Mg14GaAl (space group Amm2) by r²SCAN → unscreened plasma energy of free electrons 6.05 eV, least unscreened plasma energy over polarisations 5.99 eV, lowest plasmon 11.48 eV, plasmonic quality −ε1/ε2 at 633 nm 2.7, sunlight absorbed by an opaque piece 11 %, daylight through a 10 nm film 20 %
Sc2Hf2BiSb (space group I4mm) by r²SCAN → unscreened plasma energy of free electrons 3.41 eV, least unscreened plasma energy over polarisations 2.73 eV, lowest plasmon 16.85 eV, sunlight absorbed by an opaque piece 49 %, daylight through a 10 nm film 38 %, width of hyperbolic range 0.00 eV
ordered Hf₀.₅Ti₀.₅Mo₇ (space group Cmmm) by r²SCAN → unscreened plasma energy of free electrons 6.45 eV, least unscreened plasma energy over polarisations 6.16 eV, lowest plasmon 11.12 eV, plasmonic quality −ε1/ε2 at 633 nm 0.10, sunlight absorbed by an opaque piece 33 %, daylight through a 10 nm film 15 %
Sc3RuRh2Ga3 (space group P-62m) by r²SCAN → unscreened plasma energy of free electrons 3.47 eV, least unscreened plasma energy over polarisations 3.19 eV, lowest plasmon 14.39 eV, sunlight absorbed by an opaque piece 45 %, daylight through a 10 nm film 27 %, width of hyperbolic range 0.00 eV
La₆As₃TeSe₂ (space group C2/m) by r²SCAN+rVV10 → unscreened plasma energy of free electrons 3.75 eV, least unscreened plasma energy over polarisations 3.60 eV, lowest plasmon 1.43 eV, width of clear window above plasmon 0.48 eV, sunlight absorbed by an opaque piece 60 %, daylight through a 10 nm film 64 %
TaRhB2 (space group Pnma) by r²SCAN → unscreened plasma energy of free electrons 3.27 eV, least unscreened plasma energy over polarisations 2.44 eV, lowest plasmon 22.82 eV, sunlight absorbed by an opaque piece 42 %, daylight through a 10 nm film 20 %, width of hyperbolic range 0.00 eV
TaNbMo₂B₄ (space group Amm2) by r²SCAN → unscreened plasma energy of free electrons 5.90 eV, least unscreened plasma energy over polarisations 5.25 eV, sunlight absorbed by an opaque piece 40 %, daylight through a 10 nm film 26 %, width of hyperbolic range 0.00 eV, mean interband ε2 from 800 to 2500 nm 32
CaNiCuSi (space group R3m) by r²SCAN → unscreened plasma energy of free electrons 5.35 eV, least unscreened plasma energy over polarisations 1.93 eV, lowest plasmon 13.58 eV, plasmonic quality −ε1/ε2 at 633 nm 0.49, sunlight absorbed by an opaque piece 39 %, daylight through a 10 nm film 48 %
ZrRh₄Zn₂Al (space group P4/mmm) by r²SCAN → unscreened plasma energy of free electrons 4.04 eV, least unscreened plasma energy over polarisations 3.94 eV, lowest plasmon 16.95 eV, sunlight absorbed by an opaque piece 47 %, daylight through a 10 nm film 21 %, width of hyperbolic range 0.00 eV
La₂HfPd₉ (space group P4/mmm) by r²SCAN → unscreened plasma energy of free electrons 3.82 eV, lowest plasmon 9.99 eV, sunlight absorbed by an opaque piece 51 %, daylight through a 10 nm film 13 %, width of hyperbolic range 0.00 eV, mean interband ε2 from 800 to 2500 nm 7.0
SrMg₈Al₄ (space group I4/mmm) by r²SCAN → unscreened plasma energy of free electrons 5.05 eV, least unscreened plasma energy over polarisations 4.31 eV, lowest plasmon 11.84 eV, plasmonic quality −ε1/ε2 at 633 nm 1.1, sunlight absorbed by an opaque piece 21 %, daylight through a 10 nm film 17 %
La₅Co₂In (space group Immm) by r²SCAN → unscreened plasma energy of free electrons 3.11 eV, least unscreened plasma energy over polarisations 2.42 eV, lowest plasmon 10.27 eV, plasmonic quality −ε1/ε2 at 633 nm 0.14, sunlight absorbed by an opaque piece 37 %, daylight through a 10 nm film 22 %
Mg₂NiIr₃Sn₄ (space group P-4m2) by r²SCAN → unscreened plasma energy of free electrons 3.64 eV, least unscreened plasma energy over polarisations 3.09 eV, lowest plasmon 15.24 eV, plasmonic quality −ε1/ε2 at 633 nm 0.30, sunlight absorbed by an opaque piece 40 %, daylight through a 10 nm film 27 %
SrPd₂SbAs (space group I4/mmm) by r²SCAN → unscreened plasma energy of free electrons 3.89 eV, least unscreened plasma energy over polarisations 2.07 eV, lowest plasmon 12.94 eV, plasmonic quality −ε1/ε2 at 633 nm 0.25, sunlight absorbed by an opaque piece 44 %, daylight through a 10 nm film 42 %
Y₂TaNbGe₂ (space group P-4m2) by r²SCAN → unscreened plasma energy of free electrons 3.36 eV, least unscreened plasma energy over polarisations 2.07 eV, lowest plasmon 16.63 eV, sunlight absorbed by an opaque piece 50 %, daylight through a 10 nm film 25 %, width of hyperbolic range 0.00 eV
NiPt₃Cu₁₂ (space group P4/mmm) by r²SCAN → unscreened plasma energy of free electrons 6.24 eV, plasmonic quality −ε1/ε2 at 633 nm 0.58, sunlight absorbed by an opaque piece 32 %, daylight through a 10 nm film 26 %, width of hyperbolic range 0.00 eV, mean interband ε2 from 800 to 2500 nm 29
CuAg2Zn (space group P4mm) by r²SCAN → unscreened plasma energy of free electrons 8.73 eV, least unscreened plasma energy over polarisations 8.23 eV, plasmonic quality −ε1/ε2 at 633 nm 5.2, sunlight absorbed by an opaque piece 14 %, daylight through a 10 nm film 49 %, width of hyperbolic range 0.00 eV
Rh₂SnBi (space group P-6m2) by r²SCAN → unscreened plasma energy of free electrons 6.40 eV, least unscreened plasma energy over polarisations 5.02 eV, lowest plasmon 15.80 eV, plasmonic quality −ε1/ε2 at 633 nm 0.38, sunlight absorbed by an opaque piece 39 %, daylight through a 10 nm film 35 %
Nd₂Ni₂Cd (space group P4/mbm) by r²SCAN → unscreened plasma energy of free electrons 3.47 eV, least unscreened plasma energy over polarisations 3.32 eV, lowest plasmon 9.43 eV, plasmonic quality −ε1/ε2 at 633 nm 0.23, sunlight absorbed by an opaque piece 36 %, daylight through a 10 nm film 22 %
YPd₁₄Bi (space group P4/mmm) by r²SCAN → unscreened plasma energy of free electrons 3.09 eV, least unscreened plasma energy over polarisations 2.77 eV, plasmonic quality −ε1/ε2 at 633 nm 0.41, sunlight absorbed by an opaque piece 35 %, daylight through a 10 nm film 25 %, width of hyperbolic range 0.00 eV
RbPtPb₂ (space group Cmcm) by r²SCAN → unscreened plasma energy of free electrons 3.44 eV, least unscreened plasma energy over polarisations 2.47 eV, lowest plasmon 9.79 eV, sunlight absorbed by an opaque piece 53 %, daylight through a 10 nm film 33 %, width of hyperbolic range 0.00 eV
La₅Pt₃Cu₂Al₁₅ (space group I4mm) by r²SCAN → unscreened plasma energy of free electrons 3.68 eV, least unscreened plasma energy over polarisations 2.57 eV, lowest plasmon 13.48 eV, plasmonic quality −ε1/ε2 at 633 nm 0.20, sunlight absorbed by an opaque piece 40 %, daylight through a 10 nm film 24 %
Nb₅Mo (space group Cmmm) by r²SCAN → unscreened plasma energy of free electrons 7.34 eV, least unscreened plasma energy over polarisations 6.92 eV, lowest plasmon 10.83 eV, plasmonic quality −ε1/ε2 at 633 nm 0.12, sunlight absorbed by an opaque piece 31 %, daylight through a 10 nm film 18 %
MnPt6Ga (space group P4/mmm) by r²SCAN → unscreened plasma energy of free electrons 5.41 eV, least unscreened plasma energy over polarisations 5.35 eV, lowest plasmon 21.96 eV, sunlight absorbed by an opaque piece 37 %, daylight through a 10 nm film 17 %, width of hyperbolic range 0.00 eV